First-principles data

Calculations on the etch step (*O)3Si(OH) + FNO(g) → (*O)3SiF + OH(NO)(g) (FNO replacing OH) on amorphous SiO$_{2}$ with an OH coverage of 4.1 nm⁻² (initial Si site coordination: 4 O at 1.59/1.61/1.64/1.65 Å, A$_{cell}$ = 1.45 nm²) with transition-state theory on rev-vdW-DF2//r2SCAN+rVV10 (remark: r2SCAN+rVV10 missed its lab check on barriers; a lower path may exist; one patch of a glass that a learned potential made; one site of one small amorphous model; the saddle may be that of another motion; the surface is metastable, as it has a lower form) yield a log10 of the rate of crossing the barrier in s⁻¹ (from the gas at 1 Torr, per free site, 25 °C) of -4.6, a log10 of the rate of crossing the barrier in s⁻¹ (from the gas at 1 Torr, per free site, 250 °C) of -2.5, a log10 of the rate of crossing the barrier in s⁻¹ (from the gas at 1 Torr, per free site, 600 °C) of -1.1, a log10 of the rate constant of crossing the barrier in s⁻¹ (from the adsorbed state, 25 °C) of -0.8, a log10 of the rate constant of crossing the barrier in s⁻¹ (from the adsorbed state, 250 °C) of 4.4 and a log10 of the rate constant of crossing the barrier in s⁻¹ (from the adsorbed state, 600 °C) of 7.1. Calculations on the reaction GeH4(g) → GeH3* + H* (dissociative adsorption) at the two atoms of one dimer (bare Si and bare Si) on clean Si(001)-2x1 with its in-plane lattice constant changed by +1.5% (A = 2.44 nm² per surface cell) with transition-state theory on RPBE//r2SCAN+rVV10 (remark: r2SCAN+rVV10 missed its lab check on barriers) yield a log10 of the rate of crossing the barrier in s⁻¹ (from the gas at 1 Torr, per free site, 400 °C) of 0.5, a log10 of the rate of crossing the barrier in s⁻¹ (from the gas at 1 Torr, per free site, 600 °C) of 1.1, a log10 of the rate of crossing the barrier in s⁻¹ (from the gas at 1 Torr, per free site, 800 °C) of 1.5 and a log10 of the rate of crossing the barrier in s⁻¹ (from the gas at 1 Torr, per free site, 1000 °C) of 1.8. With transition-state theory on HSE06-D3(BJ)//r2SCAN+rVV10 with a ωB97M-V cluster correction, we obtain for the reaction GeH4(g) + Cl* → H* + GeH3Cl(g) (exchange with a surface group; the two bonds swap partners) at a surface Ge atom on (111) face of germanium capped with chlorine atoms (A = 1.25 nm² per surface cell) (remark: not checked against measurements) a log10 of the rate of crossing the barrier in s⁻¹ (from the gas at 1 Torr, per free site, 300 °C) of -14.2, a log10 of the rate of crossing the barrier in s⁻¹ (from the gas at 1 Torr, per free site, 400 °C) of -11.7, a log10 of the rate of crossing the barrier in s⁻¹ (from the gas at 1 Torr, per free site, 500 °C) of -9.8 and a log10 of the rate constant of crossing the barrier in s⁻¹ (from the adsorbed state, 300 °C) of -6.8. Calculations on the reaction SiH3CH3(g) → SiH2CH3* + H* (dissociative adsorption) at two bonded surface atoms (bare Ge and bare Ge) on H-terminated Si(110) except at the reaction site (A = 1.25 nm² per surface cell) with transition-state theory on HSE06-D3(BJ)//r2SCAN+rVV10 with a ωB97M-V cluster correction (remark: r2SCAN+rVV10 missed its lab check on barriers) yield a log10 of the rate of crossing the barrier in s⁻¹ (from the gas at 1 Torr, per free site, 400 °C) of -1.2, a log10 of the rate of crossing the barrier in s⁻¹ (from the gas at 1 Torr, per free site, 600 °C) of -0.5, a log10 of the rate of crossing the barrier in s⁻¹ (from the gas at 1 Torr, per free site, 800 °C) of 0.0, a log10 of the rate of crossing the barrier in s⁻¹ (from the gas at 1 Torr, per free site, 1000 °C) of 0.4, a log10 of the rate constant of crossing the barrier in s⁻¹ (from the adsorbed state, 400 °C) of 5.9 and a log10 of the rate constant of crossing the barrier in s⁻¹ (from the adsorbed state, 600 °C) of 7.3. With transition-state theory on rev-vdW-DF2//r2SCAN+rVV10, we obtain for the reaction CH3Cl(g) → CH3* + Cl* (dissociative adsorption; CH3 goes to the Si atom and Cl to the C atom) at an atom of a step's edge and the lower terrace's nearest (bare Si and bare C) on otherwise hydrogen-terminated 4H-SiC(000$\bar{1}$) surface with steps one bilayer high (A = 2.62 nm² per surface cell) (remark: r2SCAN+rVV10 missed its lab check on barriers; a lower path may exist) a log10 of the rate of crossing the barrier in s⁻¹ (from the gas at 1 Torr, per free site, 1100 °C) of 2.9, a log10 of the rate of crossing the barrier in s⁻¹ (from the gas at 1 Torr, per free site, 1350 °C) of 2.8, a log10 of the rate of crossing the barrier in s⁻¹ (from the gas at 1 Torr, per free site, 1600 °C) of 2.8, a log10 of the rate constant of crossing the barrier in s⁻¹ (from the adsorbed state, 1100 °C) of 11.1, a log10 of the rate constant of crossing the barrier in s⁻¹ (from the adsorbed state, 1350 °C) of 11.4 and a log10 of the rate constant of crossing the barrier in s⁻¹ (from the adsorbed state, 1600 °C) of 11.5. With transition-state theory on r2SCAN+rVV10, we obtain for the reaction N-H* + SiH2I2 → N-SiHI2* + H2 (first ligand exchange) on β-Si3N4(0001) with 6.0 NH2 and 6.0 NH per nm² (1.50 nm² cell) (remark: this method missed its lab check on barriers) a log10 of the rate of crossing the barrier in s⁻¹ (from the gas at 1 Torr, per free site, 100 °C) of -10.1, a log10 of the rate of crossing the barrier in s⁻¹ (from the gas at 1 Torr, per free site, 200 °C) of -8.0, a log10 of the rate of crossing the barrier in s⁻¹ (from the gas at 1 Torr, per free site, 300 °C) of -6.6, a log10 of the rate of crossing the barrier in s⁻¹ (from the gas at 1 Torr, per free site, 400 °C) of -5.6, a log10 of the rate constant of crossing the barrier in s⁻¹ (from the adsorbed state, 100 °C) of -4.9 and a log10 of the rate constant of crossing the barrier in s⁻¹ (from the adsorbed state, 200 °C) of -1.1.